Compound	Symmetry	Method	Result
Br2 Cs2 I4 Pa1	C2/m	r2SCAN+rVV10	mean net atomic charge of Cs from Bader analysis 0.85 e; mean net atomic charge of Pa from Bader analysis 2.17 e; mean net atomic charge of I from Bader analysis -0.64 e; mean net atomic charge of Br from Bader analysis -0.66 e
La5 P1 Si3	P6_3/mcm	r2SCAN	mean net atomic charge of La from Bader analysis 1.45 e; mean net atomic charge of Si from Bader analysis -1.87 e; mean net atomic charge of P from Bader analysis -1.64 e
K4AmO4	C2/m	r2SCAN	mean net atomic charge of K from Bader analysis 0.78 e; mean net atomic charge of Am from Bader analysis 2.22 e; mean net atomic charge of O from Bader analysis -1.34 e
Cm6TeO12	R-3	r2SCAN	average Bader charge of Cm 2.11 e; mean net atomic charge of Te from Bader analysis 3.34 e; mean net atomic charge of O from Bader analysis -1.33 e
Zr6Fe5Co	Immm	r2SCAN	mean net atomic charge of Zr from Bader analysis 1.25 e; mean net atomic charge of Fe from Bader analysis -1.25 e; mean net atomic charge of Co from Bader analysis -1.25 e
Ge4 La2 Rh3 Sc1	P-4m2	r2SCAN	mean net atomic charge of La from Bader analysis 1.56 e; mean net atomic charge of Sc from Bader analysis 1.52 e; mean net atomic charge of Rh from Bader analysis -0.97 e; mean net atomic charge of Ge from Bader analysis -0.43 e
C3 Cr2 Er2	C2/m	r2SCAN	mean net atomic charge of Er from Bader analysis 1.65 e; mean net atomic charge of Cr from Bader analysis 0.98 e; mean net atomic charge of C from Bader analysis -1.75 e
K2 Li12 Te7	P-3	r2SCAN	mean net atomic charge of K from Bader analysis 0.79 e; mean net atomic charge of Li from Bader analysis 0.88 e; mean net atomic charge of Te from Bader analysis -1.74 e